At the LDA on r2SCAN geometries level, glide on (001) with slip vector 1/2[110] in scandium trialuminide (Pm-3m, No. 221) (slip between atomic layers separated by 2.04 Å) (remark: not checked against measurements) shows an unstable stacking energy, atoms relaxed only perpendicular to the fault plane of 1129 mJ/m² and a generalized stacking fault energy (GSFE) at the end of the slip path, relaxed only normal to the fault plane of 372 mJ/m².

At the HSE06 on r2SCAN geometries level, a Ga atom (bonded to 4 O; 3.87 Å from the defect) at an O vacancy holding one H (charge +1; as H on metal; the missing O was bonded to 1 In and 2 Ga; nearest metals Ga at 1.8 Å, Ga at 2.0 Å, In at 2.5 Å, In at 3.2 Å and Zn at 3.2 Å) in a-InGaZnO₄ (cooling rate 270 K/ps) (remark: such values missed their lab check; a learned potential made the glass; includes a lasting rearrangement of the glass) shows a ⁷¹Ga quadrupolar coupling constant C_Q of 18.3 MHz.

At the r²SCAN level, Ti impurity at the (10-11) symmetric tilt boundary with [1-210] tilt axis in hexagonal close-packed Ru (solute swapped for a Ru atom 2.3 Å from the plane of the boundary, one per 0.66 nm² of boundary area) (remark: this method missed its lab check) shows an E_seg vs. substitutional solute in bulk Ru (E_seg < 0: segregation favored) of -0.12 eV.

At the r²SCAN level, a Zn atom (bonded to 4 O; 3.77 Å from the defect) at an O vacancy (charge +2; the missing O was bonded to 1 In and 3 Zn; nearest metals Zn at 1.7 Å, In at 2.0 Å, Zn at 2.6 Å, Zn at 3.1 Å and Zn at 3.2 Å) in a-In-Zn-O (cation ratio In:Zn = 1:3) (remark: such values missed their lab check; a learned potential made the glass) shows a ⁶⁷Zn quadrupole coupling C_Q (eQV_zz/h) of 20.0 MHz and a quadrupolar asymmetry parameter η_Q of 0.80.

At the scalar-relativistic LDA level, the isolated neutral Ca–Y diatomic system (vs. E_cm, classical scattering on the repulsive part of V(r), lowest state found) (remark: not checked against measurements) shows a MTCS at 100 eV of 4.24 Å², a MTCS at 300 eV of 2.52 Å², a MTCS at 1000 eV of 1.27 Å² and a MTCS at 3000 eV of 0.610 Å².

At the ωB97M-V/SMD//B3LYP-D4 level, the Si(NHSiH₃)F₂-NHSiH₃ cluster model of silicon nitride at the third transition state of H₃PO₄-mediated Si–N bond hydrolysis in water (3 further explicit waters, etchant at 1 mol/L, associative path; at this point: H transfer) shows a Wiberg bond index (WBI) for the Si-N bond to the departing group of 0.63, an IAO-derived charge of the silicon center of 1.93 e and an IAO partial charge of the leaving nitrogen atom of -1.05 e.

According to B2GP-PLYP-D3(BJ)//ωB97X-D3(BJ), gaseous RhCp(CO)(PH3) (name: carbonyl(cyclopentadienyl)(phosphine)rhodium) (remark: not checked against measurements) has a vertical ionization potential of 7.07 eV, an IE_ad of 6.89 eV, an electron affinity (adiabatic) of 0.25 eV and an anion VDE of 1.07 eV.

At the ωB97X-D3(BJ) level, gaseous ZnHI⁻ (doublet, anion of: hydridoiodozinc) shows a Hirshfeld charge of the zinc atom of -0.17 e, a Hirshfeld charge of the hydrogen atom of -0.25 e, a Hirshfeld charge of the iodine atom of -0.58 e, a Hirshfeld spin on Zn of 0.77, a Hirshfeld spin on H of 0.12 and a Hirshfeld spin on I of 0.11.

According to r2SCAN on r2SCAN+rVV10 geometries, intact adsorbed AlCl3 on hydroxylated monoclinic HfO2(-111), with 2.3 terminal OH and 2.3 bridging OH per nm² (coverage 0.76 per nm²) has a vacuum level (VL) shift due to the adsorbate, referenced to the adsorbate-free surface of 0.93 eV.

According to ωB97M-V//ωB97X-D3(BJ), an intermediate of the gas-phase ligand exchange IrCl(CO)3 + BH3 → IrH(CO)3 + BH2Cl (singlet, with both the old and the new bonds) (remark: not checked against measurements) has a ΔH(298 K) relative to separated reactants of -80.9 kJ mol⁻¹.

At the r²SCAN level, V on Al's site in wurtzite AlN (P63mc) (neutral, 2 unpaired electrons) shows an on-site IFC of V (softest axis) of 14.8 eV/Å², an intermediate principal value of the onsite force-constant tensor Φ_ii of the vanadium atom of 22.2 eV/Å² and a V self-force constant along the stiffest principal axis of 22.2 eV/Å².

At the r²SCAN level, tetragonal (P42/nmc) HfO2 with Si on 6.25% of the cation sites (clamped to the polar phase's (001) plane at +1% biaxial strain, in its own lowest orientation, one quasi-random Hf30Si2O64 cell) (remark: not checked against measurements; the tetragonal cell is distorted, and is tetragonal only on average) shows a ⟨ε_∞⟩ of 4.54.